Simulation summary

Crystal	Space group	Case	Theory	Result
Li2RuO3	C2/m	-	r2SCAN	mean absorption cross section per unit volume of a small sphere in water at wavelengths from 400 to 700 nm 1.3 μm² per μm³
Rh5CdZnIn37	P4	wavelength: 633, thickness: 10	r2SCAN	mean absorption cross section per unit volume of a small sphere in water at wavelengths from 400 to 700 nm 11.1 μm² per μm³; mean absorption cross section per unit volume of a small sphere in water at wavelengths from 700 to 1350 nm 2.9 μm² per μm³; average interband ε2 from 800 to 2500 nm 68.1
hexagonal NaAuTe	P6₃/mmc, #194	-	r²SCAN+rVV10	mean absorption cross section per unit volume of a small sphere in water at wavelengths from 400 to 700 nm 5.9 μm² per μm³
Na2Cd3SnAs4	Cm	-	r²SCAN+rVV10	mean absorption cross section per unit volume of a small sphere in water at wavelengths from 400 to 700 nm 6.0 μm² per μm³
Pd10Pt12Cu5	F-43m	wavelength: 633, thickness: 10	PBEsol	mean absorption cross section per unit volume of a small sphere in water at wavelengths from 400 to 700 nm 14.3 μm² per μm³; mean absorption cross section per unit volume of a small sphere in water at wavelengths from 700 to 1350 nm 2.7 μm² per μm³; average interband ε2 from 800 to 2500 nm 54.5
ScSn3	Cmcm	wavelength: 633, thickness: 10	PBEsol	mean absorption cross section per unit volume of a small sphere in water at wavelengths from 400 to 700 nm 11.9 μm² per μm³; mean absorption cross section per unit volume of a small sphere in water at wavelengths from 700 to 1350 nm 2.9 μm² per μm³; average interband ε2 from 800 to 2500 nm 62.7
tetragonal CaPdCuGe₂	I-4m2, #119	wavelength: 633, thickness: 10	PBEsol	mean absorption cross section per unit volume of a small sphere in water at wavelengths from 400 to 700 nm 22.3 μm² per μm³; mean absorption cross section per unit volume of a small sphere in water at wavelengths from 700 to 1350 nm 7.9 μm² per μm³; average interband ε2 from 800 to 2500 nm 18.7
orthorhombic IrPd₃Pt₄P	Cmcm, #63	wavelength: 633, thickness: 10	PBEsol	mean absorption cross section per unit volume of a small sphere in water at wavelengths from 400 to 700 nm 13.0 μm² per μm³; mean absorption cross section per unit volume of a small sphere in water at wavelengths from 700 to 1350 nm 2.8 μm² per μm³; average interband ε2 from 800 to 2500 nm 83.2
rhombohedral KMo₆S₈	R-3, #148	wavelength: 633, thickness: 10	r2SCAN	mean absorption cross section per unit volume of a small sphere in water at wavelengths from 400 to 700 nm 7.2 μm² per μm³; mean absorption cross section per unit volume of a small sphere in water at wavelengths from 700 to 1350 nm 3.4 μm² per μm³; average interband ε2 from 800 to 2500 nm 6.8
tetragonal Ca₂As	I4/mmm, #139	-	r2SCAN	mean absorption cross section per unit volume of a small sphere in water at wavelengths from 400 to 700 nm 5.7 μm² per μm³
Sr4NiHg	F-43m	wavelength: 633, thickness: 10	r2SCAN	mean absorption cross section per unit volume of a small sphere in water at wavelengths from 400 to 700 nm 34.7 μm² per μm³; mean absorption cross section per unit volume of a small sphere in water at wavelengths from 700 to 1350 nm 6.4 μm² per μm³; average interband ε2 from 800 to 2500 nm 31.0
hexagonal LiMgIr	P6₃/mmc, #194	wavelength: 633, thickness: 10	PBEsol	mean absorption cross section per unit volume of a small sphere in water at wavelengths from 400 to 700 nm 19.3 μm² per μm³; mean absorption cross section per unit volume of a small sphere in water at wavelengths from 700 to 1350 nm 5.0 μm² per μm³; average interband ε2 from 800 to 2500 nm 22.6
trigonal Sc₂TiN₃	P-3m1, #164	wavelength: 633, thickness: 10	PBEsol	mean absorption cross section per unit volume of a small sphere in water at wavelengths from 400 to 700 nm 13.4 μm² per μm³; mean absorption cross section per unit volume of a small sphere in water at wavelengths from 700 to 1350 nm 16.9 μm² per μm³; average interband ε2 from 800 to 2500 nm 12.1
MoNiP8	P-31c	wavelength: 633, thickness: 10	PBEsol	mean absorption cross section per unit volume of a small sphere in water at wavelengths from 400 to 700 nm 8.6 μm² per μm³; mean absorption cross section per unit volume of a small sphere in water at wavelengths from 700 to 1350 nm 3.2 μm² per μm³; average interband ε2 from 800 to 2500 nm 35.2
rhombohedral Au₄GaSn₃Sb	R3m, #160	wavelength: 633, thickness: 10	PBEsol	mean absorption cross section per unit volume of a small sphere in water at wavelengths from 400 to 700 nm 10.3 μm² per μm³; mean absorption cross section per unit volume of a small sphere in water at wavelengths from 700 to 1350 nm 2.2 μm² per μm³; average interband ε2 from 800 to 2500 nm 72.2
tetragonal Li₁₉Nb₃Rh₂Te₅	P4mm, #99	wavelength: 633, thickness: 10	r2SCAN	mean absorption cross section per unit volume of a small sphere in water at wavelengths from 400 to 700 nm 26.0 μm² per μm³; mean absorption cross section per unit volume of a small sphere in water at wavelengths from 700 to 1350 nm 18.4 μm² per μm³; average interband ε2 from 800 to 2500 nm 16.8